DFT results

According to r2SCAN meta-GGA, delta-tantalum oxynitride has a heat capacity per unit mass at constant volume and 298 K of 0.260 J/(g K).

At the r2SCAN+rVV10 level, C8H10MnN12 (space group P-1) shows a heat capacity per unit mass at constant volume and 298 K of 1.01 J/(g K).

At the r2SCAN meta-GGA level, lacroixite (NaAl(PO4)F) shows a heat capacity per unit mass at constant volume and 298 K of 0.803 J/(g K).

At the r2SCAN meta-GGA level, CuMg2(PO4)2 (space group P-1) shows a heat capacity per unit mass at constant volume and 298 K of 0.698 J/(g K).

At the r2SCAN meta-GGA level, BaCa3Ge2 (space group Pmc21) shows a heat capacity per unit mass at constant volume and 298 K of 0.359 J/(g K).

At the r2SCAN+rVV10 level, Ag2HgSiTe3Se (space group Cm) shows a heat capacity per unit mass at constant volume and 298 K of 0.210 J/(g K).

At the r2SCAN meta-GGA level, CaNbSbO6 (space group P-31c) shows a heat capacity per unit mass at constant volume and 298 K of 0.479 J/(g K).

According to r2SCAN+U, Na3Co(NO2)6 (space group R-3) has a heat capacity per unit mass at constant volume and 298 K of 0.904 J/(g K).

At the r2SCAN meta-GGA level, Zn2AlCr3Se8 (space group R-3m) shows a heat capacity per unit mass at constant volume and 298 K of 0.344 J/(g K).

According to r2SCAN+U, MgFeTeO6 (space group P312) has a heat capacity per unit mass at constant volume and 298 K of 0.537 J/(g K).

According to r2SCAN+U, Mn(AsF6)2 (manganese(II) hexafluoroarsenate) (space group I-42d) has a heat capacity per unit mass at constant volume and 298 K of 0.670 J/(g K).

At the r2SCAN+U level, NiV3O8 (space group P1) shows a heat capacity per unit mass at constant volume and 298 K of 0.643 J/(g K).

At the r2SCAN meta-GGA level, TlFeS2 (space group C2/m) shows a heat capacity per unit mass at constant volume and 298 K of 0.283 J/(g K).

According to r2SCAN+rVV10, AlCl3 (space group C2/m) has a heat capacity per unit mass at constant volume and 298 K of 0.664 J/(g K).

At the r2SCAN+rVV10 level, BaLaAgS3 (space group Pnma) shows a heat capacity per unit mass at constant volume and 298 K of 0.295 J/(g K).

At the r2SCAN meta-GGA level, SrAgSeF (space group P4/nmm) shows a heat capacity per unit mass at constant volume and 298 K of 0.324 J/(g K).

According to r2SCAN+rVV10, Ba6PtS5 (space group C2/m) has a heat capacity per unit mass at constant volume and 298 K of 0.245 J/(g K).

According to r2SCAN+rVV10, TiP2S8 (space group P-4n2) has a heat capacity per unit mass at constant volume and 298 K of 0.628 J/(g K).

At the r2SCAN meta-GGA level, Rb2Se2O7 (space group C2/c) shows a heat capacity per unit mass at constant volume and 298 K of 0.478 J/(g K).

According to r2SCAN meta-GGA, TmCuS2 (space group Pnma) has a heat capacity per unit mass at constant volume and 298 K of 0.312 J/(g K).

According to r2SCAN meta-GGA, AgBF4 (silver(I) tetrafluoroborate) (space group Pnma) has a heat capacity per unit mass at constant volume and 298 K of 0.558 J/(g K).

According to r2SCAN+U, FeSc(AsO4)2 (space group I-4m2) has a heat capacity per unit mass at constant volume and 298 K of 0.574 J/(g K).

According to r2SCAN+rVV10, Ba2InBiO (space group P21/m) has a heat capacity per unit mass at constant volume and 298 K of 0.193 J/(g K).

According to r2SCAN+U, Mn4SiO7 (space group P63) has a heat capacity per unit mass at constant volume and 298 K of 0.619 J/(g K).

According to r2SCAN+rVV10, Sr2CaSe3 (space group P-3m1) has a heat capacity per unit mass at constant volume and 298 K of 0.319 J/(g K).

At the r2SCAN+U+rVV10 level, Cs3V2Cl9 (space group P63/mmc) shows a heat capacity per unit mass at constant volume and 298 K of 0.401 J/(g K).

According to r2SCAN meta-GGA, CsNH2SO3 (space group P21/c) has a heat capacity per unit mass at constant volume and 298 K of 0.494 J/(g K).

At the r2SCAN meta-GGA level, K2SbB3O8 (space group P21/c) shows a heat capacity per unit mass at constant volume and 298 K of 0.607 J/(g K).

According to r2SCAN+U, Na2Co(SeO4)2·2H2O (space group P-1) has a heat capacity per unit mass at constant volume and 298 K of 0.717 J/(g K).

According to r2SCAN meta-GGA, Ca2MgO3 (space group P-3m1) has a heat capacity per unit mass at constant volume and 298 K of 0.800 J/(g K).

At the r2SCAN meta-GGA level, Lu2ZrO5 (space group Cmcm) shows a heat capacity per unit mass at constant volume and 298 K of 0.302 J/(g K).

At the r2SCAN meta-GGA level, LiScPdGe (space group F-43m) shows a heat capacity per unit mass at constant volume and 298 K of 0.389 J/(g K).